formula; symmetry; system; method; n-type Seebeck coefficient S at 10¹⁸ cm⁻³ and 300 K (CRTA) [μV/K]; S (CRTA, p = 10¹⁸ cm⁻³, T = 300 K) [μV/K]
Zn2Si2As3P; Fmm2; temperature: 300, doping: 18; a constant relaxation time in r2SCAN with spin-orbit coupling; -338; 413
SbAsTe3; No. 156; temperature: 300, doping: 18; a constant relaxation time in r2SCAN; -455; 491